{"formula": "AsGaInP", "sg": "Pmm2, #25", "xc": "GGA-PBE", "remark": "without LO-TO splitting", "highest phonon wavenumber at q = 0 (without LO–TO splitting) [cm-1]": 306}
{"formula": "NbS5Ta", "sg": "Pm, #6", "xc": "WC", "near-Fermi-level density of states (DOS, window half-width ≈ 0.2 eV) [states/eV per atom]": 0.577}
{"formula": "CdSnO3", "sg": "R32", "case": "+3% biaxial strain in the (11-20) plane", "xc": "GGA-PBE", "remark": "doubtful", "directional harmonic mean hole mass ⟨1/mh*⟩⁻¹ [m_0]": 1.660, "strain energy Es [meV atom⁻¹]": 12.55}
{"formula": "GeO4Sn", "sg": "I-4m2, #119", "xc": "HSE06 hybrid DFT", "theoretical smallest valence-to-conduction band gap at the same k-point [eV]": 3.208}
{"formula": "MoReS4", "sg": "P-6m2, #187", "case": "at 4 GPa", "xc": "PBE+D3(BJ)", "lattice parameter along the a axis [Å]": 3.097, "lattice parameter c [Å]": 11.57, "D_calc [g/cm³]": 7.089, "mean nearest-neighbour distance [Å]": 2.388, "shortest bond length from Re to its first coordination sphere [Å]": 2.391, "maximum distance from Re to its first-shell neighbors [Å]": 2.391}
{"formula": "GeSi4C", "sg": "Imm2", "xc": "DFT-LDA", "lattice parameter along the a axis [Å]": 3.564, "unit cell dimension b [Å]": 3.630, "lattice parameter c [Å]": 15.47, "D_calc [g/cm³]": 3.267, "mean nearest-neighbour distance [Å]": 2.166}
{"formula": "MoSTe", "case": "2D form, uniaxially strained by +2% along a shortest lattice vector", "xc": "GGA-PBEsol", "remark": "doubtful", "CBM depth below vacuum [eV]": 4.9}
{"formula": "AlCo2CuO4", "sg": "C2/m, #12", "case": "(001)-plane biaxial strain: +2%", "xc": "GGA-PBE", "near-Fermi-level density of states (DOS, window half-width ≈ 0.2 eV) [states/eV per atom]": 0.355, "average in-plane stress (tensile positive) [GPa]": 6.443}